DFT results

Pd3Hg (No. 221) was studied in PBEsol, where its density equals 13.73 g/cm³, its mean distance to the nearest neighbour equals 2.812 Å, its lattice constant a equals 3.977 Å and its mean distance from the Pd site to its 12 nearest neighbours equals 2.812 Å. Within PBE, W3CrO12 (No. 148) is found to have a density of 6.389 g/cm³, a mean distance to the nearest neighbour of 1.876 Å, a lattice constant a of 10.54 Å, a lattice constant c of 6.445 Å and a mean distance from the Cr site to its 6 nearest neighbours of 1.844 Å.